DFT results

formula	space group	expt.	method	result
stannite ZnAg₂GeS₄	-	band gap 2.5 eV (tetragonal); ZnAg2GeS4 (tetragonal): density 4.6799 g/cm³ (calculated from X-ray lattice parameters)	HSEsol	calculated E_g (direct) 1.68 eV; theoretical density 4.79 g/cc; E_hull (compound itself excluded from the hull) 29 meV per atom
Mn₆Li₂Na₃P₆	Cmm2	-	PBE with spin-orbit coupling in second variation	PBE magnetic anisotropy constant K 0.62 MJ/m³; GGA-PBE anisotropy energy E_MAE per magnetic atom 0.201 meV; GGA-PBE orbital moment μ_L of the atom with the largest local moment 0.007 μ_B
CsB2F7	C2	-	hybrid DFT (HSE06)	calculated VBM–CBM gap 9.93 eV
BiLuSe₃	R3m	-	r2SCAN+rVV10	total magnetic moment per atom 0.00 Bohr magnetons per atom